DFT results

An O atom (bonded to 1 In and 3 Zn; 3.34 Å from the defect) at an O vacancy holding one H (charge +1; as H on metal; the missing O was bonded to 2 Ga and 1 Zn; nearest metals Ga at 1.8 Å, Ga at 1.9 Å, Zn at 2.6 Å, Zn at 3.0 Å and Zn at 3.2 Å) in low-density amorphous InGaZnO4 (5.24 g/cm³) was studied in HSE06 on r2SCAN geometries (remark: such values missed their lab check; a learned potential made the glass), where its NQCC C_Q for ¹⁷O equals -2.18 MHz.
Within BEEF-vdW on rev-vdW-DF2 geometries, an ordered monolayer of the carboxylic acid C12H24O2 (R-COOH → RCOO* + ½ H2, R = undecyl) on pristine (0001) facet of Ru (remark: this kind of calculation missed its lab check) is found to have an optimal packing density among 3.97, 4.54 and 5.29 (lowest energy per molecule) of 5.29 molecules/nm².
The reaction O-[C3H9Si]* + MoO2Cl2 → O-MoOCl2(O[C3H9Si])* at a full inhibitor layer of (dimethylamino)trimethylsilane (bound by SiMe3(NMe2) + H* → SiC3H9* + C2H7N; 2.5 per nm²), less one molecule per cell, on α-cristobalite SiO2(101) with 4.9 single silanols per nm² (1.63 nm² cell, gas at 10 Pa) was studied in transition-state theory on optB88-vdW//r2SCAN+rVV10 (remark: not checked against measurements; with estimated vibrations), where its log10 of the rate constant from the adsorbed state in s⁻¹ at 400 °C equals -3.6.
the aqueous half-reaction [Cu(C5H7O2)(H2O)4]⁺ + e⁻ ⇌ [Cu(C5H7O2)(H2O)] + 3 H2O (ligand, in any protonation state: acetylacetonate) was studied in ωB97M-V/SMD//B3LYP-D4 with 12 explicit outer waters (remark: the method's mean absolute error on like measurements is 0.19 V), where its E° vs SHE equals -0.15 V.
the gas-phase dissociative ionization e⁻ + BMe(NEtMe) → B(NEtMe) + CH3⁺ + 2 e⁻ was studied in r2SCAN-D4//ωB97X-D3(BJ) (remark: not checked against measurements), where its thermodynamic threshold energy at 0 K equals 13.24 eV.
Os on Nb's site in Nb [Im-3m] was studied in DFT-r2SCAN, where its relaxation volume V_rel calculated with a supercell of 216 lattice sites equals -5.6 Å^3, its shortest defect–Nb distance equals 2.80 Å and its Q_Bader(Os), defect atom equals -1.87 e.
An In atom (neighbours O at 2.08, 2.12, 2.13, 2.16 and 2.28 Å; nearest metal Ga at 3.09 Å; 2.58 Å from the defect) at interstitial H (charge +1; as a hydroxyl; nearest metals Ga at 2.4 Å, Zn at 2.6 Å, In at 2.6 Å, Ga at 2.7 Å and Zn at 2.9 Å) in amorphous In-Ga-Zn oxide (In:Ga:Zn = 1:3:2) was studied in DFT-r2SCAN (remark: not checked against measurements; a learned potential made the glass; without the cell's charged background, about 0.2 eV higher per unit of positive charge; with the core hole its sign may differ), where its In 1s XPS binding energy shift (initial-state approximation) referenced to the mean of all In sites in the defect-free film equals 0.50 eV and its initial-state ΔBE(In 1s) vs. the same atom without the defect equals 0.35 eV.
Within r2SCAN + T-matrix and Boltzmann transport, Sn on Si's site in diamond cubic Si [Fd-3m] (neutral, 1e20 defects/cm³) (remark: this method missed its lab check) is found to have a lattice thermal conductivity (LTC) at T = 200 K of 106 W m-1 K-1, a lattice thermal conductivity (LTC) at T = 400 K of 60.0 W m-1 K-1 and a lattice thermal conductivity (LTC) at T = 600 K of 42.6 W m-1 K-1.
the reaction MoH2Cp2* + O* → MoH2(cyclo[CCHCHCHCH])(Cp)* + OH* on Mo(110) precovered with 11.4 O per nm² (A = 1.75 nm²) was studied in rev-vdW-DF2 (remark: the layer has a lower arrangement that the search missed; the layer rearranges into a higher form than its reference, and a lower one may exist), where its TS C···H distance (bond cleavage) equals 1.55 Å, its length of the forming H-O bond in the transition state equals 1.23 Å, its TS imaginary mode frequency with a frozen slab (absolute value) equals 1546 cm⁻¹, its net atomic Bader charges summed over the adsorbate in the transition state equals -0.89 e and its E_ZPE(TS) − E_ZPE(IS) equals -0.18 eV.
A Zr atom occupying a Hf lattice site (Zr_Hf) in m-HfO2 (neutral point defects, number density 1·10²⁰ cm⁻³) was studied in PBEsol (partly with r2SCAN force constants) + T-matrix and Boltzmann transport (remark: the same calculation in r2SCAN missed its lab check; the host's anharmonic force constants fit less well than usual), where its mean defect-induced phonon scattering rate at 1.5 THz equals 0.28 ns⁻¹, its mean defect-induced phonon scattering rate at 2 THz equals 0.92 ns⁻¹, its mean defect-induced phonon scattering rate at 3 THz equals 5.7 ns⁻¹, its mean defect-induced phonon scattering rate at 4 THz equals 23 ns⁻¹, its mean defect-induced phonon scattering rate at 6 THz equals 39 ns⁻¹ and its mean defect-induced phonon scattering rate at 8 THz equals 43 ns⁻¹.
Within DFT-r2SCAN, an O atom (bonded to 1 In and 3 Zn; 2.93 Å from the defect) at an O vacancy (charge 0; the missing O was bonded to 1 In, 2 Ga and 1 Zn; nearest metals Ga at 1.6 Å, In at 1.7 Å, Ga at 2.1 Å, Zn at 2.5 Å and Zn at 3.6 Å) in In-Ga-Zn oxide (amorphous, 1:2:1 metal atomic ratio) (remark: such values missed their lab check; a learned potential made the glass) is found to have a NQCC C_Q for ¹⁷O of 1.76 MHz and an electric field gradient asymmetry parameter of 0.29.
the gas-phase dissociative ionization e⁻ + AlMe(acac) → Al(acac)⁺ + CH3 + 2 e⁻ (acac: acetylacetonato) was studied in r2SCAN-D4//ωB97X-D3(BJ) (remark: not checked against measurements), where its thermodynamic threshold energy at 0 K equals 8.55 eV.
RP-phase Ca3Zr2O7 ((001) film at 0% biaxial strain, space group Cmc21, the ideal Ruddlesden-Popper cell's axes a ≤ b) was studied in DFT-PBEsol (remark: not checked against measurements), where its a-axis lattice constant equals 4.023 Å, its length of lattice vector b equals 4.023 Å, its c equals 19.708 Å, its V per formula unit equals 159.45 Å^3 and its mean octahedron–anion–octahedron bond angle equals 146.0 °.
Ti(NMe2)4 adsorbed on bare anatase TiO2(101) (molecular adsorption, coverage 0.52 nm⁻²) was studied in r2SCAN+rVV10 (remark: partly dissociated, with a bond stretched by over 18%; at best metastable, as a reacted form is lower in r2SCAN+rVV10), where its sum of the net atomic Bader charges over the adsorbate equals 0.42 e and its vacuum energy level shift on adsorption equals -0.80 eV.
Within transition-state theory on HSE06-D3(BJ)//r2SCAN+rVV10, the reaction O-H* + MoCl5 → O-MoCl4* + HCl at a full inhibitor layer of butanoic acid (bound by nPrCOOH + OH* → C4H7O2* + H2O; 4.5 per nm²) on a-Al2O3 (7.2 OH/nm²) (A = 1.11 nm², P = 10 Pa) (remark: not checked against measurements; from a constrained structure, not a true saddle; one patch of a glass that a learned potential made; the final products' energy is unknown; the slab has a lower form; with estimated vibrations) is found to have a lg(r_net / s⁻¹) per site, competing pathways excluded, T = 250 °C of -32.6, a lg(r_net / s⁻¹) per site, competing pathways excluded, T = 400 °C of -25.9 and a lg(r_net / s⁻¹) per site, competing pathways excluded, T = 550 °C of -21.6.
Within DFT-r2SCAN, wurtzite GaN co-doped with Mg (8.33% of cation sites) and Nb (4.17% of cation sites) (cell relaxed to zero stress, single Ga42Mg4Nb2N48 SQS, all units switched together via the layered hexagonal phase) (remark: the same calculation in r2SCAN+rVV10 missed its lab check; real films switch at far lower fields) is found to have an intrinsic coercive field from max. dE/dP along the path, forward switching of 33.6 MV/cm and an intrinsic coercive field for backward switching, from the steepest slope of the energy path of 34.5 MV/cm.